Calculated properties

Pb3CdI8 (space group R-3m, no. 166) | DFT (r2SCAN) | high-frequency relative permittivity: 5.49
KDyTi2O6 (space group Pmc21, no. 26) | DFT (r2SCAN) | high-frequency relative permittivity: 5.34 | frequency of the lowest-lying optic mode at the zone centre: 95 cm⁻¹ | highest zone-centre phonon wavenumber with the longitudinal-optical (LO) correction: 837 cm⁻¹ | mean polar phonon frequency: 150 cm⁻¹